Computed values

formula	symmetry	system	method	result
yttrium aluminum garnet (Al$_{5}$O$_{12}$Y$_{3}$)	-	Ni on the Y site	DD-RSH-CAM	closest nickel–oxygen distance, charge state +2 1.96 angstrom; displacement of Ni from the lattice site in charge state +2 0.67 angstrom; closest nickel–oxygen distance, charge state +1 1.99 angstrom; displacement of Ni from the lattice site in charge state +1 0.69 angstrom; closest nickel–oxygen distance, charge state 0 2.01 angstrom; displacement of Ni from the lattice site in charge state 0 0.63 angstrom
cubic Y2O3	Ia-3	interstitial Ni	DD-RSH-CAM	closest nickel–oxygen distance, charge state +4 2.00 angstrom; closest nickel–oxygen distance, charge state +3 1.81 angstrom; closest nickel–oxygen distance, charge state +2 2.14 angstrom; closest nickel–oxygen distance, charge state +1 1.91 angstrom; closest nickel–oxygen distance, charge state 0 1.81 angstrom; closest nickel–oxygen distance, charge state -1 1.85 angstrom